{"formula": "oxidation of the Si-H bond of SiH(NH2)2-H by the HO2⁻ anion in aqueous solution, SiH(NH2)2-H modelling H-rich nitride or polysilazane", "case": "3 further explicit waters, etchant at 1 mol/L, multistep oxidation", "xc": "ωB97M-V/SMD//B3LYP-D4", "remark": "this method missed its lab check; probably too high, as this functional overestimates saddles with a long O-O bond", "electronic energy of the fourth transition state relative to the separated reactants (H-O forms, Si-H breaks, O-O breaks and H transfer) [kJ/mol]": -11.8}
{"formula": "Si–Si bond cleavage in the silicon cluster model SiF3-SiF3 by HF2⁻ in aqueous solution", "case": "3 further explicit waters, etchant at 1 mol/L, associative path", "xc": "ωB97M-V/SMD//B3LYP-D4", "remark": "this method missed its lab check", "2-H-transfer TS4 electronic energy relative to the reactant asymptote [kJ/mol]": -122.8, "electronic energy of the exit-channel complex relative to the separated-reactant asymptote [kJ/mol]": -274.9}
{"formula": "oxidation of the Ge–Si bond in SiGe (modeled by the cluster Ge(OH)3-SiH3) by H2O2 combined with HF in aqueous solution", "case": "3 further explicit waters, etchant at 1 mol/L, its parts already together, multistep oxidation", "xc": "ωB97M-V/SMD//B3LYP-D4", "remark": "this method missed its lab check", "electronic energy of the fourth transition state relative to the separated reactants (Ge-O forms, O-O breaks and 2 H transfers) [kJ/mol]": 0.9, "electronic energy of the exit-channel complex relative to the separated-reactant asymptote [kJ/mol]": -492.1}